Calculated properties

crystal; system; theory; average length of the stretching bonds [Å]; Cartesian spring constant between the bonded atoms along the internuclear axis [eV/Å²]; H-bond length d(H···O) [Å]
hydroxylated α-cristobalite SiO2(101) (single silanols, 4.9 OH/nm²); band of the O-H stretch of weakly hydrogen-bonded OH bonded to Si (one mode per cell) at the reacting site before the step O-SiMe3* + GaMe3 → O-GaMe2* + SiMe4 (earlier: SiMe3(NMe2) binds at O-H and loses NMe2 as HNMe2), 1.6 nm² cell; r2SCAN+rVV10; 0.964; 48.9; 2.42